- orthorhombic BaZn2O3 (space group Immm): G₀W₀@r2SCAN computed G₀W₀ gap 3.48 eV
- tetragonal TiTe4 (space group P4/mcc): r2SCAN meta-GGA D_calc 6.14 g/cm^3, decomposition energy (negative if stable) 33 meV per atom, cohesion energy 3.22 eV/atom, density of states at the Fermi level 0.28 per eV per atom
- cubic Ca2SiO4 (space group Fd-3m): HSE06 hybrid DFT computed direct band gap 4.42 eV, D_calc 3.37 g/cm^3; vs observed: Ca2SiO4 (belite): density = 3.28 g/cm³
- hexagonal SrLaIn (space group P6_3/mmc): r2SCAN meta-GGA bulk elastic modulus 35 GPa